Formula; Symmetry; System; experiment; Method; Remark; Result
CoNi4Si10; Immm; -; -; PBEsol; -; energy of formation -0.50 eV/atom
Ba3BPO3; P63/mmc; +2% biaxial strain in the (0001) plane; -; r2SCAN; -; static permittivity 16.2
SbGaSe2Te; R3m; -; -; PET-OMAD-S+D3(BJ) (machine-learned potential); -; volume 23.9 Å³/atom
GeSi9; I-4m2; uniaxially strained by +0.8% along [100]; -; PBEsol; -; calculated smallest direct gap 0.325 eV
HfZrO4; C2/m; -; -; r2SCAN; -; volume 14.6 Å³/atom
HfSi3O8; Immm; lattice parameters set to GeSi3O8 values; -; PBEsol; -; "mean distance to the nearest neighbour 1.760 Å; mean distance from the Hf site to its 6 nearest neighbours 1.954 Å"
CuFeI4; Cm; -1.5% (001) biaxial strain; -; rev-vdW-DF2; -; "density of states within about 0.2 eV of the Fermi level 1.089 states/eV per atom; spin polarisation near the Fermi level -34.73 %; largest spin moment on one atom 3.344 μB; energy relative to the unstrained cell 2.519 meV/atom; mean in-plane stress, positive in tension -0.889 GPa"
Ba2RuNbO6; P4/mmm; +3% (110) biaxial strain; -; MS2; -; volume 14.0 Å³/atom
Ba2CaTeO6; I4/m; -; -; PET-OMAD-S (machine-learned potential); doubtful: the cell is unstable against strain in DFT; "elastic constant C44 25.28 GPa; Poisson's ratio (Hill average) 0.317; longitudinal speed of sound in a polycrystal 5.347 km/s; transverse speed of sound in a polycrystal 2.765 km/s; elastic Debye temperature 373.4 K"
willemite-II Si3N4; I-43d; +1.12% shear strain between [001] and [110]; unstrained Si3N4 (phase not stated): static permittivity = 7 (microwave); PBE; -; static permittivity 9.4
LuCu5; F-43m; -1% (001) biaxial strain; -; PBE; -; calculated band gap 0.00 eV
Sr3BPO3; P63/mmc; -; -; optB86b-vdW; -; calculated smallest direct gap 2.313 eV
PtPdCo2; C2/m; -; -; SevenNet-0 (machine-learned potential); without LO-TO splitting; top optical phonon 204 cm-1
B11 TiCu; -; -; -; EAM (force field); -; lowest optical phonon at the zone centre (negative if imaginary) 166.9 cm⁻¹
HfZrSnSe6; P3m1; -; -; PBE+D3(BJ); doubtful: the gap is so narrow that the bands may be inverted; hole mass (harmonic mean over directions) 0.443 m_e
PbMgSSe; P3m1; -; -; HSE06@PBE; -; calculated smallest direct gap 2.334 eV
θ-dinickel silicide; -; -; a = 3.805, c = 4.89 Å (θ (Ni2In type)), density = 7.91 g/cm³ (θ, hexagonal, high-temperature); r2SCAN; -; "lattice constant a 3.871 Å; lattice constant c 4.927 Å; density 7.557 g/cm³; mean distance to the nearest neighbour 2.311 Å"
ErMnIn3; P4/mmm; -; -; PBE; -; volume 22.5 Å³/atom
Na2CuNbO4; P-6m2; -; -; PBEsol; -; density of states within about 0.2 eV of the Fermi level 0.206 states/eV per atom
CdS; P63mc; on the lattice of CdSe; -; PBE; -; lowest optical phonon at the zone centre (negative if imaginary) 49.53 cm⁻¹
ThAu; Cmcm; -; -; LAK; -; energy of formation -0.68 eV/atom
O3-sodium chromium oxide; R-3m; uniaxially strained by -3% along [1-100]; -; PBEsol; not the ground state; net moment 0.75 μB/atom
CaFCl; P6_3/mmc; uniaxially strained by +0.75% along [1-100]; -; HSE06@PBE; -; calculated smallest direct gap 7.165 eV
Mn3Co3Pt2; P4mm; +2% (001) biaxial strain; -; PBE; not the ground state; net moment 2.11 μB/atom
KMnH3; Pm-3m; lattice parameters set to RbMnH3 values; -; PW91; -; largest spin moment on one atom 4.070 μB
TaNbO5; Pm; uniaxially strained by +2% along [001]; -; PBE; -; mean electron mass 0.68 m_e
GaAlAsSb; R3m; -; -; PBE+D4; -; volume 26.1 Å³/atom
CsTlF2; P4/mmm; -; -; PET-MAD-S 1.6 (machine-learned potential); -; energy of formation -2.34 eV/atom
In3Sn; Cmmm; -1.5% (010) biaxial strain; -; LDA; -; "density of states within about 0.2 eV of the Fermi level 0.414 states/eV per atom; mean Fermi velocity 10.48 10⁵ m/s; mean in-plane stress, positive in tension -1.386 GPa"
BaMg2P2; P-3m1; -; -; PBEsol; -; static permittivity 16.0
Al4As3Sb; Pmm2; -0.8% (100) biaxial strain; -; PBE; doubtful; mean electronic relative permittivity 10.39
CuCoS2; R-3m; -; -; r2SCAN; -; "density of states within about 0.2 eV of the Fermi level 0.304 states/eV per atom; mean Fermi velocity 3.516 10⁵ m/s"